First-principles data

PdAgSn2, (11-20) thin film, about 10 Å thick, with Sb for the outermost Sn; BEEF-vdW; work function: 4.79 eV
(11-20) Co3Ni2Ag surface (P-6m2), 6.4 Å film; GGA-PBEsol; work function: 4.49 eV
CaYPt2, (110) film, about 10 Å thick (on the ordered crystal's own axes), with Cd for the outermost Ca; GGA-PBEsol; work function: 3.77 eV
(010) La3PSe2 surface (C2/m), 12.7 Å film; GGA-PBEsol; work function: 2.68 eV
(10-11) Ta12Cr surface (R-3m), 13.8 Å film; r2SCAN+SOC; work function: 4.15 eV
Ir3B2 (Fdd2), (010) surface, 9.0 Å film; r²SCAN; work function: 5.20 eV
Cs2IrClBr5 (I4mm), (100) surface, 14.7 Å film; BEEF-vdW; work function: 6.13 eV
(110) Fe2Ir5Ni2 surface (C2/m), 10.6 Å film; GGA-PBEsol (remark: not the ground state); work function: 5.08 eV
(001) Hf6MnZn5 surface (Immm), 6.8 Å film; r2SCAN+rVV10; work function: 4.55 eV
(110) RuIr2NiAl4 surface (P4mm), 4.2 Å film; BLYP; work function: 4.31 eV
(010) Hf2CoSi2 surface (C2/m), 3.8 Å film; r²SCAN; work function: 4.45 eV
(010) La2NiSb surface (Pnma), 4.5 Å film; r²SCAN; work function: 2.80 eV
(001) ZrCo4Ge6 surface (I-42m), 12.8 Å film; r2SCAN+rVV10; work function: 5.13 eV
YZnSn2, (100) thin film, about 9 Å thick, with Si for the outermost Sn; SG4; work function: 3.81 eV
HfZrSn2Se8, isolated sheet; LDA (remark: doubtful); work function: 6.11 eV
(110) YScRuAg surface (P4mm), 9.3 Å film; r²SCAN; work function: 3.66 eV